Simulation summary

r2SCAN run on LaThTaO6 in #150 finished: total magnetic moment per atom = 0.00 Bohr magnetons per atom
r2SCAN run on LiIrS2 in Fd-3m finished: total magnetic moment per atom = 0.00 Bohr magnetons per atom
r²SCAN+rVV10 run on ordered CsSnI0.5Br2.5 in #127 finished: total magnetic moment per atom = 0.00 Bohr magnetons per atom
r2SCAN run on VCrSi4 in #22 finished: total magnetic moment per atom = 0.17 Bohr magnetons per atom
r2SCAN run on ordered Mg0.4Zn0.6Pt in #65 finished: total magnetic moment per atom = 0.00 Bohr magnetons per atom
r2SCAN run on PaSe in #12 finished: total magnetic moment per atom = 0.00 Bohr magnetons per atom
PBEsol run on SrWN3 in #1 finished: total magnetic moment per atom = 0.00 Bohr magnetons per atom
PBE run on ZrSBr in #59 finished: total magnetic moment per atom = 0.00 Bohr magnetons per atom
r²SCAN+rVV10 run on ZrRhGa in #189 finished: total magnetic moment per atom = 0.00 Bohr magnetons per atom
r2SCAN run on SbAsF6 in #43 finished: total magnetic moment per atom = 0.00 Bohr magnetons per atom
r²SCAN+rVV10 run on half-Heusler yttrium platinum bismuth finished: total magnetic moment per atom = 0.00 Bohr magnetons per atom
r2SCAN run on RbLiTiO3 in Cmcm finished: total magnetic moment per atom = 0.00 Bohr magnetons per atom
PBEsol run on SrIn5Sn2 in #139 finished: total magnetic moment per atom = 0.00 Bohr magnetons per atom
r2SCAN run on beryllium molybdate (BeMoO4) in #82 finished: total magnetic moment per atom = 0.00 Bohr magnetons per atom
r2SCAN run on Li2IrGa in F-43m finished: total magnetic moment per atom = 0.00 Bohr magnetons per atom
rev-vdW-DF2 run on ordered Sn0.5Ge0.5I2 in #25 finished: total magnetic moment per atom = 0.00 Bohr magnetons per atom
r²SCAN+rVV10 run on Ge2SiH in R-3m finished: total magnetic moment per atom = 0.00 Bohr magnetons per atom
r2SCAN run on Sr3Ga2N4 in Pnna finished: total magnetic moment per atom = 0.00 Bohr magnetons per atom
r²SCAN+rVV10 run on Ca2MoN3 in P-1 finished: total magnetic moment per atom = 0.00 Bohr magnetons per atom
r²SCAN+rVV10 run on Li2BaSiSe4 in #121 finished: total magnetic moment per atom = 0.00 Bohr magnetons per atom
r²SCAN+rVV10 run on Tl2ZnS4 in I-4 finished: total magnetic moment per atom = 0.00 Bohr magnetons per atom
r²SCAN+rVV10 run on sodium sulfhydrate (NaSH) in #11 finished: total magnetic moment per atom = 0.00 Bohr magnetons per atom
r2SCAN run on KGe3TaO9 in #188 finished: total magnetic moment per atom = 0.00 Bohr magnetons per atom
r2SCAN run on LiFe3PdP12 in #148 finished: total magnetic moment per atom = 0.00 Bohr magnetons per atom